a-SiO2 (1.4 free OH nm⁻²), etch step (*O)Si(OH)3 + H2O(g) → *OH + Si(OH)4(g) (H2O breaking the last Si-O back bond; once the site has reacted with 2 H2O), Si site with initial Si-O bond lengths of 1.62, 1.63, 1.63 and 1.64 Å, cleavage of the 1.64 Å bond, 1.45 nm² surface cell / HSE06-D3(BJ)//r²SCAN+rVV10 (remark: r2SCAN+rVV10 missed its lab check on barriers; a higher saddle may lie on the way; one patch of a glass that a learned potential made; one site of one small amorphous model; the barrier may be largely the molecule's release from another site; the surface is metastable, as it has a lower form) / E_act (adsorbed reactants → TS) 2.03 eV / ΔETS vs. isolated reactants 0.78 eV / backward activation energy Ea,b (adsorbed products as reference) 1.07 eV / ΔE_overall (maximum of later-state minus earlier-state energy, incl. desorption) 2.11 eV
HCHO* dissociation to HCO* and H* on the PhEt-covered Mo(110) surface (1.7 PhEt/nm²), 1.75 nm² cell, PhEt: ethylbenzene / rev-vdW-DF2 (remark: this method missed its lab check on clean surfaces' barriers; the search may have missed a lower arrangement of the layer; any barrier to entering the layer is left out) / saddle-point energy with respect to the gaseous reactant -1.98 eV
F/HfN(100) with 19.6 F atoms nm⁻² adsorbed on the originally clean surface, 0.81 nm² supercell / rev-vdW-DF2//r²SCAN+rVV10 (remark: a rebuilt layer, which a real surface needn't reach; the slab may be too thin) / φ 7.22 eV / Φ(modified) − Φ(unmodified) 4.38 eV
I-modified H-Si(111) (originally one H on each top Si, 7.8 I/nm² in place of H), recoil ejection of I from the surface, 3.238 eV primary knock-on atom I in the topmost position, 1 I–Si bond to the slab, directed along the normal toward vacuum, 1.15 nm² cell, 0 K, one simulation / r²SCAN molecular dynamics / vertical rise Δz of I at 23.68 fs 0.50 Å / vertical rise Δz of I at 51.5 fs 1.01 Å / vertical rise Δz of I at 87.27 fs 1.53 Å / vertical rise Δz of I at 131 fs 2.04 Å / vertical rise Δz of I at 178.69 fs 2.51 Å
WSi2 (No. 139), Si-rich by 0.2 at.% / r²SCAN + dilute-defect thermodynamics (remark: this method missed its lab check on diffusion in compounds; a lower path may exist; uses lower magnetic states in which it wasn't relaxed; may not be converged with the cell's size) / apparent c-axis diffusion activation energy at 300 °C, W antisite–vacancy complex mechanism, formation plus migration 12.90 eV / effective diffusion activation energy parallel to c at 300 °C, divacancy mechanism, including formation and migration terms 8.26 eV
β-Si3N4(0001) (NH2: 6.0 nm⁻², NH: 6.0 nm⁻²), band of the antisymmetric Si-N stretch of NH bonded to two Si (one mode per cell) at the reacting site before the step Mo(CO)6 → Mo(CO)5* + CO, 1.5 nm² surface cell / rev-vdW-DF2 (remark: such values missed their lab check in r2SCAN+rVV10; less sure, as it couples to atoms that were held) / harmonic frequency ω 926 1/cm
CH3C(O)2CHCO_ads on rhodium (100) / rev-vdW-DF2 / nearest-neighbour O_ads–Rh_surf distance 1.98 Å / nearest-neighbour C_ads–Rh_surf distance 2.00 Å / longest intra-adsorbate C-C bond length 1.53 Å / length of the longest C-O bond within the adsorbed species 1.49 Å
luzonite Ga3AlAs4 (No. 215), Co_Ga defect, chemically ordered alloy / r²SCAN with HSE06 band edges (remark: this method missed its lab check) / most positive stable charge state 0.00 e / minimum stable charge state -1 e
bare tetragonal W2N(001), of the β-Mo2N type, ordered monolayer of the carboxylic acid C19H38O2 (R-COOH → RCOO* + ½ H2, R = octadecyl), 5.46 molecules per nm², 1 per cell / optB88-vdW on rev-vdW-DF2 geometries (remark: not checked against measurements; noisy by about 0.05 eV) / work function of the surface without the monolayer 4.23 eV
Co (No. 194), migration of the S interstitial, ferromagnetic, at the highest saddle point for in-plane diffusion in (001), S coordinated by 6 Co, host Co atoms relaxed off their lattice sites / RPBE (remark: rough, from a coarse k-mesh) / relaxation volume 18.4 Å3
wurtzite AlN (P63mc), C on N's site next to Ge on Al's site, charge -1, spin 1/2, about Cs symmetry, nucleus: Al with 4 N at 1.85 to 1.91 Å, 3.16 Å from the atom with the most spin, mean of 2 alike / PBEsol on HSE06 geometries (remark: this charge is never the stable one) / e²qQ/h of ²⁷Al -2.64 MHz / ∫(ρ↑ − ρ↓) dV over the atom's Voronoi cell 0.009 electrons
C (No. 227), Ge_C–S_C pair, charge -1, spin 1/2, about Cs symmetry, nucleus: C with 4 C at 1.51 to 1.55 Å, 5.3 Å from the atom with the most spin, mean of 2 alike / PBEsol on HSE06 geometries / carbon-13 contact hyperfine coupling 18.8 MHz / ¹³C anisotropic hyperfine parameter b (A∥ = a + 2b) 0.90 MHz / ∫(ρ↑ − ρ↓) dV over the atom's Voronoi cell 0.011 electrons
amorphous In-Ga-Zn-O (In:Ga:Zn = 1:4:1), Zn atom (bonded to 4 O; 2.93 Å from the defect) at an O vacancy holding two H (charge +2; as one H on metal and a hydroxyl; the missing O was bonded to 1 In, 1 Ga and 1 Zn; nearest metals Ga at 2.1 Å, Zn at 2.2 Å, In at 2.7 Å, Ga at 2.8 Å and Zn at 3.1 Å) / HSE06 on r²SCAN geometries (remark: such values missed their lab check; a learned potential made the glass) / electric quadrupole interaction constant C_Q(⁶⁷Zn) 18.8 MHz
a-InGaZnO4 surface at a coverage of 6.9 OH/nm², band of the torsion of OH bonded to Ga (one mode per cell) at the reacting site before the step O-H* + Si2Cl6 → O-Si(SiCl3)Cl2* + HCl (SiCl3 = trichlorosilyl), 1.2 nm² surface cell / DFT (PBEsol) (remark: not checked against measurements; one small patch, and a learned potential made the glass; rough, from few k-points) / infrared band strength per cell, summed over the two in-plane axes 26 km/mol
aqueous half-reaction [WCl5(H2O)] + e⁻ ⇌ [WCl5(H2O)]⁻ / ωB97M-V/C-PCM//B3LYP-D4 with no outer waters and a literature proton hydration energy (remark: the same calculation in ωB97M-V/SMD missed its lab check; a species may have a lower form) / standard reduction potential vs. SHE 1.35 V
bare Ir(111), I atom (bonded to Ti, and to 2 Ir of the surface; one of 2 alike) of intact adsorbed TiI4, coverage 0.98 per nm² / r²SCAN+rVV10 (remark: partly dissociated, with a bond stretched by over 18%; at best metastable, as a reacted form is lower) / I-Ti bond distance 3.20 Å / shortest I–Ir bond length to the surface 2.72 Å / I-Ir bond length to surface (max) 2.76 Å / perpendicular height above the outermost heavy atom of the adsorbate-free substrate 2.4 Å
SiC (No. 216), under (001)[100] shear, all other stress components relaxed / r2SCAN meta-GGA / deformation energy (21% strain in shear) 353.5 meV per atom / deformation energy (24.5% strain in shear) 470.6 meV per atom / deformation energy (28% strain in shear) 598.9 meV per atom / deformation energy (31.5% strain in shear) 740.5 meV per atom / deformation energy (35% strain in shear) 900.2 meV per atom / deformation energy (35.9% strain in shear) 966.3 meV per atom
HfO2 (No. 29), N_O–Zr_Hf pair, charge +3, at a 3-fold site of O, C1 symmetry, local vibrational mode: the 2nd highest of 2, mainly a stretch of O-N / r2SCAN meta-GGA (remark: its lab check passed, but had no case like this; may lie within the host's longitudinal optical band) / harmonic frequency ω 817 1/cm / ν̃_harm (¹⁴N → ¹⁵N at the defect's N) 801 1/cm / harmonic frequency ω with an O atom 1.46 Å away from the defect's N labeled as ¹⁸O instead of ¹⁶O 805 1/cm
amorphous Ga-Zn-O with Ga:Zn = 1:5, H atom (of a hydroxyl; nearest O at 1.008 and 1.65 Å; its O has Zn at 1.98 Å (which has 4 O), Zn at 2.02 Å (4 O), Zn at 2.03 Å (4 O)) at interstitial H (charge +1; as a hydroxyl; nearest metals Zn at 2.4 Å, Zn at 2.5 Å, Zn at 2.5 Å, Zn at 2.6 Å and Zn at 2.6 Å) / r2SCAN meta-GGA (remark: such values missed their lab check, which had only other elements; a learned potential made the glass) / NQCC C_Q for ²H 0.174 MHz / EFG tensor asymmetry 0.03
reaction Ni(Me-amd)2* → Ni(CH3NC(CH3)NCH2)(Me-amd)* + H* on Al/Ni-terminated NiAl(110) precovered with 5.5 C2H5 per nm², 1.64 nm² cell, Me-amd: N,N'-dimethylacetamidinate / optB88-vdW//rev-vdW-DF2 (remark: the same calculation in rev-vdW-DF2 missed its lab check on clean surfaces' barriers; the layer rearranges into a lower form than its reference; the barrier may be far too high, as the path may not begin at the reactant's lowest pose; counts from the reactant's rearranged layer; the top may be too high, as its layer is in a higher form than the reactant's; the search may have missed a lower arrangement of the layer; getting through the layer probably has a higher barrier) / intrinsic activation energy of the surface step, from the adsorbed reactant 2.00 eV
missing oxygen atom near the interface of o-HfO2(100) on a-Al2O3, 5.9 Å on the HfO2 (orthorhombic) side of interface 1, site bonded to 3 hafnium atoms / HSE06 hybrid DFT (remark: one site in one model; a metastable level; this method missed its lab check) / 0/-1 trap level above the valence band edge of amorphous Al2O3 5.04 eV / CTL (0/-1) depth below the a-Al2O3 CBM 0.40 eV / ε(-1/-2) − E_VBM (orthorhombic HfO2) 5.14 eV / (-1/-2) defect level below EC of o-HfO2 0.90 eV / -1/-2 trap level above the valence band edge of amorphous Al2O3 4.87 eV / CTL (-1/-2) depth below the a-Al2O3 CBM 0.57 eV
CHCOH on the (001) face of Al/Cu-terminated η2-CuAl in the b < c < a setting / detailed balance with unit sticking on r²SCAN+rVV10//rev-vdW-DF2 (remark: the same calculation in rev-vdW-DF2 missed its lab check on binding energies) / log10(kd/s⁻¹) for desorption at 200 °C -9.9 / log10(kd/s⁻¹) for desorption at 300 °C -5.1 / log10(kd/s⁻¹) for desorption at 400 °C -1.8
Ge(100)-(2×1):H with one H bonded to each Ge of every dimer, band of the skeletal bend at N bonded to two C and Hf (mixed with the skeletal bend at Hf bonded to Ge and three N; the higher in wavenumber of 2 such; one mode per cell) at the reacting site after the step Ge-H* + Hf(NEtMe)4 → Ge-Hf(NEtMe)3* + HNEtMe, 1.3 nm² surface cell / r²SCAN+rVV10 (remark: not checked against measurements; the product may have lower forms) / IR band intensity per simulation cell (electric field along the surface normal) 1.0 km/mol
diffusion of the interstitial C along the coincidence interface of RuAl(110) with Ta-terminated WC-type TaN(0001), matched at 6:10 surface cells, rotated by 24.7°, TaN strained by 1.6% and -0.5% / RPBE (remark: the same calculation in r2SCAN missed its lab check; an idealized interface) / E_segr vs the same defect in bulk RuAl (<0 = bound) -1.23 eV